Calculated properties

| Crystal | Space group | System | Functional | Remark | Result |
|---|---|---|---|---|---|
| monoclinic Rb₆AlSb₃ | P2₁/m | neutral Sb vacancy (V_Sb) (8-fold site), 40-atom cell | LDA | doubtful: the moment doesn't fit the electron count, so bands are partly filled on this k-mesh | net magnetic moment of the simulation cell (spin only) 0.738 μ_B; largest on-site spin moment 0.220 μ_B |
| tetragonal La₈Ge₅Sn | I4̄ | neutral Ge self-interstitial (Geᵢ), 28-atom cell, from the pure elements | HSE06 | doubtful: it includes the strain energy of another functional's geometry | formation energy 0.86 eV |
| tetragonal Ni₃Ge | I4/mmm | (100) surface, 3.6 Å film | rev-vdW-DF2 | - | work function φ 4.96 eV |
| hexagonal ScAuIn | P6̄m2 | (112̄0) surface, 9.3 Å film | MACE-MPA-0 (machine-learned potential) | - | surface energy per unit area 0.97 J/m2 |
| monoclinic TlCdFBr₂ | P2₁/m | two-dimensional structure, 1 layer | LDA | - | ionization energy 6.54 eV |
| cubic Cd₄SeS₃ | P4̄3m | - | PET-MAD-S 1.6+D3(BJ) (machine-learned potential) | - | volume per atom 25.8 Å3/atom |
| trigonal MgSc₃In₂ | P3̄m1 | (101̄0) surface, 12.9 Å film | r2SCAN | - | surface energy per unit area 1.27 J/m2 |
| TiCuSb | I4/mmm | - | PET-OMAD-S (machine-learned potential) | - | K_0 115 GPa |